* breaking of the Ge–Si bond in the SiGe model compound Ge(SiH<sub>3</sub>)(OH)<sub>2</sub>-SiH<sub>3</sub> by HF combined with HCl under aqueous conditions, 3 additional explicit water molecules, 1 M preassociated etchant, associative pathway: B3LYP-D4/C-PCM (remark: this method missed its lab check; ωB97M-V's barriers for Ge and SiGe are far above those from measured etch rates) free energy rise between the two structures that determine the ωB97M-V barrier (25 °C) 156.4 kJ mol⁻¹
* aqueous Si(OSiH<sub>3</sub>)<sub>2</sub>(OCH<sub>3</sub>)-OSiH<sub>3</sub> + HF reaction (Si–O cleavage, SiO<sub>2</sub> cluster model), plus 3 explicit H2O, etchant conc. 1 M, proceeding associatively: B3LYP-D4/C-PCM (remark: this method missed its lab check) free energy rise between the two structures that determine the ωB97M-V barrier (25 °C) 73.0 kJ mol⁻¹
* aqueous cleavage of the Si-N bond of SiCl(OH)2-NHSiH3 (a cluster model of nitride with leftover Cl) by H3PO4, plus 3 explicit H2O, etchant conc. 1 M, proceeding associatively: B3LYP-D4/C-PCM (remark: this method missed its lab check; ωB97M-V's Si-N barriers are far below those from measured etch rates) free energy rise between the two structures that determine the ωB97M-V barrier (25 °C) 47.3 kJ mol⁻¹
* Ga-Sb bond-breaking step in wet etching of GaSb (modeled by the GaCl<sub>2</sub>(H<sub>2</sub>O)-SbH<sub>2</sub> cluster) by liquid water, extra explicit H2O: 3, medium: pure water, reaction: hydrolysis: B3LYP-D4/C-PCM (remark: this method missed its lab check; the metal has fewer neighbors than in many solids, so may react far more easily than its film; the metal may hold too few waters; ωB97M-V's barriers on metals are below measured ones) free energy rise between the two structures that determine the ωB97M-V barrier (25 °C) 88.7 kJ mol⁻¹
* reaction in water in which HO<sub>2</sub>⁻ oxidizes the Si-H bond of Si(GeH<sub>3</sub>)<sub>3</sub>-H (a molecular model of SiGe), 3 extra explicit H2O, [etchant] = 1 M, multistep oxidation pathway: B3LYP-D4/C-PCM (remark: this method missed its lab check) free energy rise between the two structures that determine the ωB97M-V barrier (25 °C) 87.2 kJ mol⁻¹
* aqueous SiF<sub>3</sub>-OSi(OH)<sub>3</sub> + H<sub>3</sub>PO<sub>4</sub> reaction (Si–O cleavage, SiO<sub>2</sub> cluster model), plus 3 explicit H2O, etchant conc. 1 M, proceeding associatively: B3LYP-D4/C-PCM (remark: this method missed its lab check) free energy rise between the two structures that determine the ωB97M-V barrier (25 °C) 33.6 kJ mol⁻¹
* wet chemical oxidation of the Ge-Si bond in SiGe (cluster model Ge(SiH<sub>3</sub>)(OH)<sub>2</sub>-SiH<sub>3</sub>) by HO<sub>2</sub>⁻ in water, 3 extra explicit H2O, [etchant] = 1 M, multistep oxidation pathway: B3LYP-D4/C-PCM (remark: this method missed its lab check; another path, with a much lower barrier, may be taken instead; ωB97M-V's barriers for Ge and SiGe are far above those from measured etch rates) free energy rise between the two structures that determine the ωB97M-V barrier (25 °C) 33.3 kJ mol⁻¹
* the aqueous cleavage of the Si-N bond of Si(OH)3-NH2 (a cluster model of silicon nitride) by OH⁻, no further explicit waters, etchant at 1 mol/L, associative path: B3LYP-D4/C-PCM (remark: this method missed its lab check; with so few waters the separated reactants lie too high, so the etchant seems too reactive; ωB97M-V's Si-N barriers are far below those from measured etch rates) free energy rise between the two structures that determine the ωB97M-V barrier (25 °C) 88.9 kJ mol⁻¹
* wet-etch reaction in which NH<sub>3</sub> in water breaks the Si-Si bond of silicon modeled as a SiH<sub>2</sub>(SiH<sub>3</sub>)-SiH<sub>3</sub> cluster, 3 more waters included explicitly, 1 mol dm⁻³ etchant, proceeds directly with no adduct: B3LYP-D4/C-PCM (remark: this method missed its lab check) free energy rise between the two structures that determine the ωB97M-V barrier (25 °C) 145.6 kJ mol⁻¹
* the aqueous oxidation of the Si-H bond of Si(NH2)3-H (a cluster model of hydrogen-rich nitride or polysilazane) by HO2⁻, 3 further explicit waters, etchant at 1 mol/L, multistep oxidation: B3LYP-D4/C-PCM (remark: this method missed its lab check) free energy rise between the two structures that determine the ωB97M-V barrier (25 °C) 60.7 kJ mol⁻¹
* cleavage of the Si–N bond in the silicon nitride model cluster SiF<sub>3</sub>-N(SiH<sub>3</sub>)<sub>2</sub> by aqueous OH⁻ in the presence of N(CH<sub>3</sub>)<sub>4</sub>⁺, 3 additional explicit water molecules, 1 M preassociated etchant, associative pathway: B3LYP-D4/C-PCM (remark: this method missed its lab check; ωB97M-V's Si-N barriers are far below those from measured etch rates) free energy rise between the two structures that determine the ωB97M-V barrier (25 °C) 86.9 kJ mol⁻¹
* aqueous cleavage of the Ga-O bond of Ga(OH)2(H2O)-OZn(OH)(H2O)2 (a cluster model of an oxide of In, Ga, Zn or Sn, such as IGZO or ITO) by oxalic acid, 3 additional explicit water molecules, 1 M etchant, pathway in which the metal first binds the incoming group: B3LYP-D4/C-PCM (remark: this method missed its lab check; rough, as its top isn't a saddle; the metal has fewer neighbors than in many solids, so may react far more easily than its film; the metal may hold too few waters; ωB97M-V's barriers on metals are below measured ones; forms with a further bridge, which can be much lower, were left out) free energy rise between the two structures that determine the ωB97M-V barrier (25 °C) 38.5 kJ mol⁻¹
* scission of the Si-N bond of Si(NHSiH<sub>3</sub>)F<sub>2</sub>-NHSiH<sub>3</sub> (a Si3N4 model cluster) by OH⁻ in aqueous solution, plus 3 explicit H2O, etchant conc. 1 M, proceeding associatively: B3LYP-D4/C-PCM (remark: this method missed its lab check; ωB97M-V's Si-N barriers are far below those from measured etch rates) free energy rise between the two structures that determine the ωB97M-V barrier (25 °C) 49.8 kJ mol⁻¹
* reaction of GeH<sub>3</sub>-OH with HF in water that breaks the Ge-O bond, plus 3 explicit H2O, etchant conc. 1 M, proceeding associatively: B3LYP-D4/C-PCM (remark: this method missed its lab check) free energy rise between the two structures that determine the ωB97M-V barrier (25 °C) 61.5 kJ mol⁻¹
* hydrolytic Si–Si scission of SiH<sub>2</sub>(OH)-Si(GeH<sub>3</sub>)<sub>3</sub>, a cluster model for SiGe, in water, direct reaction in pure water with 3 more waters included explicitly, no intermediate adduct: B3LYP-D4/C-PCM (remark: this method missed its lab check) free energy rise between the two structures that determine the ωB97M-V barrier (25 °C) 103.9 kJ mol⁻¹
* strained SiO<sub>2</sub> etching by OH⁻(aq) (ring cluster Si(OH)<sub>2</sub>O(SiH<sub>2</sub>O), Si-O bond broken at Si(OH)<sub>2</sub>-O), plus 3 explicit H2O, etchant conc. 1 M, proceeding associatively: B3LYP-D4/C-PCM (remark: this method missed its lab check) free energy rise between the two structures that determine the ωB97M-V barrier (25 °C) 47.6 kJ mol⁻¹
* Si-N bond breaking in silicon nitride (modeled by the cluster SiF<sub>3</sub>-NHSiH<sub>3</sub>) by an aqueous etchant of HF plus H<sub>3</sub>PO<sub>4</sub>, 3 additional explicit water molecules, 1 M preassociated etchant, associative pathway: B3LYP-D4/C-PCM (remark: this method missed its lab check; rough, as its top isn't a saddle; ωB97M-V's Si-N barriers are far below those from measured etch rates) free energy rise between the two structures that determine the ωB97M-V barrier (25 °C) 62.8 kJ mol⁻¹
* Ga–Sb oxidation by H<sub>2</sub>O<sub>2</sub>(aq) in GaSb modeled as the Ga(OH)<sub>2</sub>(H<sub>2</sub>O)-SbH<sub>2</sub> cluster, 3 extra explicit H2O, [etchant] = 1 M, multistep oxidation pathway: B3LYP-D4/C-PCM (remark: this method missed its lab check; B3LYP-D4 and ωB97M-V disagree, so the saddle may be misplaced; the metal has fewer neighbors than in many solids, so may react far more easily than its film; the metal may hold too few waters; ωB97M-V's barriers on metals are below measured ones) free energy rise between the two structures that determine the ωB97M-V barrier (25 °C) 66.4 kJ mol⁻¹
* aqueous cleavage of the Si-As bond of Si(OH)3-AsH2 (a cluster model of arsenic-doped silicon) by HF, plus 3 explicit H2O, etchant conc. 1 M, proceeding associatively: B3LYP-D4/C-PCM (remark: this method missed its lab check) free energy rise between the two structures that determine the ωB97M-V barrier (25 °C) 59.9 kJ mol⁻¹
* the aqueous cleavage of the Si-N bond of Si(OH)3-NH2 (a cluster model of silicon nitride) by H3PO4, 1 further explicit water, etchant at 1 mol/L, associative path: B3LYP-D4/C-PCM (remark: this method missed its lab check; ωB97M-V's Si-N barriers are far below those from measured etch rates) free energy rise between the two structures that determine the ωB97M-V barrier (25 °C) 16.6 kJ mol⁻¹
* aqueous Ge-O scission with HBr as the etching species (Ge(OH)<sub>3</sub>-OSiH<sub>3</sub> cluster for SiGe oxide), 3 additional explicit water molecules, 1 M preassociated etchant, associative pathway: B3LYP-D4/C-PCM (remark: this method missed its lab check) free energy rise between the two structures that determine the ωB97M-V barrier (25 °C) 40.7 kJ mol⁻¹
* H<sub>3</sub>O⁺-assisted cleavage of the Si–N bond of Si(NH<sub>2</sub>)(OH)<sub>2</sub>-N(SiH<sub>3</sub>)<sub>2</sub> (a Si3N4 model cluster) by HF in water, 3 additional explicit water molecules, 1 M preassociated etchant, associative pathway: B3LYP-D4/C-PCM (remark: this method missed its lab check; probably overstates the barrier, as another protonated group would leave first; ωB97M-V's Si-N barriers are far below those from measured etch rates) free energy rise between the two structures that determine the ωB97M-V barrier (25 °C) 24.6 kJ mol⁻¹
* aqueous cleavage of the Si-N bond of Si(NH2)3-NHSiH3 (a cluster model of silicon nitride) by NH2OH (by its O), plus 3 explicit H2O, etchant conc. 1 M, proceeding associatively: B3LYP-D4/C-PCM (remark: this method missed its lab check; ωB97M-V's Si-N barriers are far below those from measured etch rates) free energy rise between the two structures that determine the ωB97M-V barrier (25 °C) 69.1 kJ mol⁻¹
* Ti-O bond-breaking step in wet etching of TiO<sub>2</sub> (modeled by the TiF<sub>3</sub>-OTi(OH)<sub>3</sub> cluster) by liquid water, extra explicit H2O: 3, medium: pure water, reaction: hydrolysis: B3LYP-D4/C-PCM (remark: this method missed its lab check; the metal has fewer neighbors than in many solids, so may react far more easily than its film; the metal may hold too few waters; ωB97M-V's barriers on metals are below measured ones; forms with a further bridge, which can be much lower, were left out) free energy rise between the two structures that determine the ωB97M-V barrier (25 °C) 48.7 kJ mol⁻¹